We ran ωB97M-V//r2SCAN+rVV10 on the reaction O-[C3H9Si]* + Si(NCO)4 → O-Si(NCO)3* + [C3H9Si]NCO at a full inhibitor layer of (dimethylamino)trimethylsilane (bound by SiMe3(NMe2) + H* → SiC3H9* + C2H7N; 2.8 per nm²) on OH-terminated amorphous SiO2 (4.1 OH nm⁻²) (1.45 nm² periodic slab model) (remark: not checked against measurements; one patch of a glass that a learned potential made; the slab has a lower form) and found that its final-state energy with products adsorbed, relative to reactants at infinite separation is -0.82 eV.

We ran optB88-vdW//r2SCAN+rVV10 on the reaction C3H7O* + H2O → iPrOH + OH* at a full inhibitor layer of isopropanol (bound by iPrOH + OH* → C3H7O* + H2O; 5.0 per nm²) on OH-terminated amorphous HfO2 (6.7 OH nm⁻²) (1.19 nm² periodic slab model) (remark: r2SCAN+rVV10 missed its lab check on layers' densities and losses; one patch of a glass that a learned potential made; other bonds change too; the product isn't quite the equation's) and found that its net reaction energy with reactants and products at infinite separation is 0.22 eV.

We ran r2SCAN+rVV10 on the reaction SiC3H9* + Cl* → SiC2H6Cl* + CH3* at a full inhibitor layer of chlorotrimethylsilane (bound by SiMe3Cl → SiC3H9* + Cl*; 2.2 per nm²) on clean TiN(100) (1.78 nm² periodic slab model) (remark: this method missed its lab check on layers' densities and losses; the products may lie far above their lowest places) and found that its reaction energy to the adsorbed products is 0.56 eV.

When the reaction Ru(tmm)(CO)3 → Ru(tmm)(CO)2* + CO* (Ru(tmm)(CO)3 = tricarbonyl(trimethylenemethane)ruthenium) at a full inhibitor layer of (dimethylamino)dimethyl(octyl)silane (bound by SiMe2(nOct)(NMe2) → SiC12H28N* + ½ H2; 1.9 per nm²), less one molecule per cell, on clean Ru(0001) surface (1.57 nm² periodic slab model) is calculated with optB88-vdW//r2SCAN+rVV10 (remark: not checked against measurements; the reference layer relaxed to a lower form), the final-state energy with products adsorbed, relative to reactants at infinite separation is -2.68 eV.

When the reaction HfCl4 → HfCl3* + Cl* at a full inhibitor layer of FC6H4NH2 (bound by FC6H4NH2 → C6H5NF* + ½ H2; 2.7 per nm²), less one molecule per cell, on bare W(110) (1.48 nm² cell) is calculated with r2SCAN+rVV10 (remark: not checked against measurements), the final-state energy with products adsorbed, relative to reactants at infinite separation is -3.26 eV.

We ran optB88-vdW//r2SCAN+rVV10 on the reaction HfCp2Me2 → HfC11H13* + CH3* (HfCp2Me2 = bis(cyclopentadienyl)dimethylhafnium) at a full inhibitor layer of 3-hexyne (bound by hexyne → C6H9* + ½ H2; 2.7 per nm²) on clean Cu(111) surface (1.48 nm² periodic slab model) (remark: not checked against measurements; a surface atom is drawn up, over an unknown barrier) and found that its final-state energy with products adsorbed, relative to reactants at infinite separation is 2.15 eV.

We ran ωB97M-V//r2SCAN+rVV10 on the reaction O-H* + MoO2Cl2 → O-MoO2Cl* + HCl at a full inhibitor layer of butylphosphonic acid (bound by BuPO3H2 + OH* → PC4H10O3* + H2O; 1.4 per nm²) on amorphous WO3, OH coverage 4.1 nm⁻² (native WOx model) (1.46 nm² periodic slab model) (remark: not checked against measurements; one patch of a glass that a learned potential made) and found that its final-state energy with products adsorbed, relative to reactants at infinite separation is -0.33 eV and its net reaction energy with reactants and products at infinite separation is 0.08 eV.